DFT results

We ran r2SCAN on LaAgAl2 (R-3m, no. 166) and found that its product of resistivity and electron mean free path along the least favourable axis is 22.9 ×10⁻¹⁶ Ω m².
When La2HfO5 (C2/c, no. 15) is calculated with r2SCAN shifted to the HSE06 gap, the photon energy at which the direct absorption coefficient reaches 1 μm⁻¹ is 5.27 eV, the calculated optical absorption onset relative to Eg is 0.42 eV, the photon energy at which the direct absorption coefficient reaches 10 μm⁻¹ is 5.92 eV, the absorption coefficient at 589 nm from direct transitions is 0.00 per μm and the limiting efficiency of a 0.5-micrometre-thick solar cell based on the direct absorption spectrum is 0.0 %.
We ran r2SCAN+rVV10 on Ga2SnTe (I-42d) and found that its Pugh ratio (K/G) is 1.75, its vl is 3.89 km s⁻¹, its shear sound velocity is 2.21 km s⁻¹, its average acoustic velocity is 2.46 km s⁻¹, its Debye temperature is 237 K and its minimum lattice thermal conductivity is 0.48 W/m·K.
We ran r2SCAN+rVV10 on PbHS (P2_1/c, no. 14) and found that its main component Vzz of the EFG tensor at S is 0.62 ×10²¹ V/m², its (Vxx − Vyy)/Vzz at the S site is 0.24, its magnitude of the S quadrupole coupling constant is 1.04 MHz and its highest S NQR frequency is 0.523 MHz.
We ran r2SCAN+rVV10 on Cu3GaTe4 (R3m) and found that its electronic density of states at the Fermi level N(EF) is 0.53 per eV per atom.
When Ca4Mg3Au (P4/mmm, no. 123) is calculated with r2SCAN, the ε″ (interband, 3 eV) is 5.4 and the ε″ (interband, 5 eV) is 2.6.
We ran r2SCAN on RaSrAmSbO6 (P-1, no. 2) and found that its Am 6d orbital occupancy per atom is 1.4, its DOS-weighted average of E − E_VBM over occupied Am 6d states is -4.78 eV, its Am 5f orbital occupancy per atom is 6.3, its DOS-weighted average of E − E_VBM over occupied Am 5f states is -0.89 eV, its Sb 5s orbital occupancy per atom is 0.7 and its DOS-weighted average of E − E_VBM over occupied Sb 5s states is -9.50 eV.
When CeNiP2 (I-4m2, no. 119) is calculated with r2SCAN, the Ce 5d orbital occupancy per atom is 2.5, the Ce 4f orbital occupancy per atom is 1.1, the Ce 4f-band center vs. EF (occupied states) is -0.92 eV, the Ni 3d orbital occupancy per atom is 8.8, the Ni 3d-band center vs. EF (occupied states) is -2.46 eV and the P 3p orbital occupancy per atom is 3.5.